Simulation summary

RPBE//r2SCAN+rVV10 gives the reaction N-GaMe2* + NH3 → N-GaMe(NH2)* + CH4 (co-reactant's ligand exchange; following N-H* + GaMe3 → N-GaMe2* + CH4; the grafted Ga is bonded to one N and one NH2 of the surface) on β-Si3N4(0001) with 6.0 NH2 and 6.0 NH per nm² (1.50 nm² cell) (remark: r2SCAN+rVV10 missed its lab check on barriers) an activation barrier relative to the adsorbed state of 1.50 eV, a ΔETS with reactants at infinite separation as reference of 1.39 eV and a reverse barrier from an intermediate of 1.96 eV.
rev-vdW-DF2//r2SCAN+rVV10 gives the reaction CH3* + H* → CH4(g) (recombinative desorption) at an adatom and the nearest rest atom (Si-CH3 and Ge-H) on otherwise clean 2×2 adatom reconstruction of Si(111) (surface supercell of 1.54 nm²) (remark: r2SCAN+rVV10 missed its lab check on barriers) an activation energy of 2.89 eV and a barrier for the back reaction of the adsorbed products of 2.17 eV.
r2SCAN+rVV10 gives the etch step (*Ge)(*GeH)2GeH + HBr(g) → (*Ge)(*GeH)2GeBr + H2(g) (HBr replacing H) on H-terminated Ge(110) (one H per surface Ge atom) (in-plane cell area of 1.36 nm²) (remark: this method missed its lab check on barriers) an activation barrier relative to the adsorbed reactants of 1.13 eV, a saddle-point energy relative to the separated-reactant asymptote of 0.97 eV and a transition-state energy relative to the adsorbed products of 1.27 eV.
r2SCAN+rVV10 gives the reaction BH3(g) → BH2* + H* (dissociative adsorption) at the two atoms of one dimer (bare Si and bare Si) on clean Si(001)-2x1, one subsurface Sb just under the site (surface supercell of 2.36 nm²) (remark: this method missed its lab check on barriers; a barrierless path may exist) an activation barrier relative to the adsorbed state of 0.09 eV, a ΔETS with reactants at infinite separation as reference of -1.95 eV and an Ea,rev of 0.02 eV.
ωB97M-V//r2SCAN+rVV10 gives the reaction O-H* + O-BCl2* → (O)2BCl* + HCl (later ligand exchange; following O-H* + BCl3 → O-BCl2* + HCl; the grafted B is bonded to one O and one OH of the surface) on amorphous InGaZnO4 with a surface OH concentration of 6.9 per nm² (surface supercell of 1.16 nm²) (remark: r2SCAN+rVV10 missed its lab check on barriers; a higher saddle may lie on the way; no saddle was found; one patch of a glass that a learned potential made) an activation energy from the start of the reaction path of 1.44 eV.
optB88-vdW//r2SCAN+rVV10 gives the reaction Ru(C5H5)* + H2 → RuH(C5H5)* + H* (with that H on an atom that held the fragment) on hydroxylated monoclinic ZrO2(-111), with 4.5 bridging OH per nm², carrying the product of O-H* + RuCp2 → O-Ru(C5H5)* + CpH (supercell area of 1.33 nm²) (remark: not checked against measurements; a lower path may exist; the precursor's own reaction is doubtful) an activation energy from the adsorbed state of 0.97 eV and a ΔE‡ relative to the separated reactants of 0.90 eV.
rev-vdW-DF2//r2SCAN+rVV10 predicts that the etch step H2O2(g) → H2O (near the surface, with no covalent bond to it) + O (on the site's own Si and its neighbour Si), with the surface's Si-Si parted (the first reaction of H2O2 near the Si-O back bond of (*O)(*Si)(*SiH)SiH; O inserted in one of its back bonds) on (2×1)-reconstructed Si(100) surface with each dimer atom capped by a single H (in-plane cell area of 1.18 nm²) (remark: r2SCAN+rVV10 missed its lab check on barriers; another bond may react more easily) has an activation barrier relative to the adsorbed reactants of 0.36 eV, a saddle-point energy relative to the separated-reactant asymptote of 0.04 eV, an Ea,rev of 5.50 eV and a largest energy rise from any state to a later one on the reaction profile (overall barrier) of 0.36 eV.
ωB97M-V//r2SCAN+rVV10 predicts that the reaction O-H* + Ru(chd)(CO)3 → O-Ru(CO)3(chd·H)* (Ru(chd)(CO)3 = tricarbonyl(1,3-cyclohexadiene)ruthenium) on OH-terminated amorphous Ta2O5 (4.7 OH nm⁻²) (supercell area of 1.27 nm²) (remark: r2SCAN+rVV10 missed its lab check on barriers; one patch of a glass that a learned potential made; the slab has a lower form) has an activation energy from the adsorbed state of 1.31 eV and a ΔE‡ relative to the separated reactants of 0.16 eV.
RPBE//r2SCAN+rVV10 predicts that the reaction pyrrole → NC4H4* + H* (by N-H scission) on bare Mo(110) surface (supercell area of 1.12 nm²) (remark: r2SCAN+rVV10 missed its lab check on barriers) has an activation energy from the adsorbed state of 0.91 eV and a ΔE‡ relative to the separated reactants of 0.04 eV.
optB88-vdW//r2SCAN+rVV10 predicts that the reaction MoF6 → MoF5* + F* on (2×1)-O/W(110) with 1/2 ML of O at 3-fold sites (supercell area of 1.13 nm²) (remark: r2SCAN+rVV10 missed its lab check on barriers; includes a rearrangement of the surface) has an activation energy from the adsorbed state of 0.11 eV.
r2SCAN+rVV10 gives the etch step (*O)2SiF2 + Cl2(g) → (*O)SiClF2 + *OCl (Cl2 breaking the Si-O back bond; once the site has reacted with 1 HF) on amorphous SiO2 with 4.1 OH per nm² (at the Si that starts bonded to F at 1.57, F at 1.58, O at 1.61 and O at 1.61 Å, whose 1.61 Å bond breaks, 1.45 nm² cell) (remark: this method missed its lab check on barriers; a lower path may exist; one patch of a glass that a learned potential made; one site of one small amorphous model; the surface is metastable, as it has a lower form) an activation barrier relative to the adsorbed reactants of 2.82 eV, a saddle-point energy relative to the separated-reactant asymptote of 2.46 eV, an Ea,rev of 1.51 eV and a largest energy rise from any state to a later one on the reaction profile (overall barrier) of 2.82 eV.
ωB97M-V//r2SCAN+rVV10 gives the reaction CH3* → CH2* + H* (decomposition of an adsorbed fragment; the group's H moves to a surface C atom that is two bonds from its site) at two neighbouring atoms of a step's edge (C-CH3 and bare C) on otherwise H-covered 4H-SiC(0001) with bilayer steps (2.62 nm² cell) (remark: r2SCAN+rVV10 missed its lab check on barriers) an activation energy of 1.47 eV and an Ea,rev of 1.78 eV.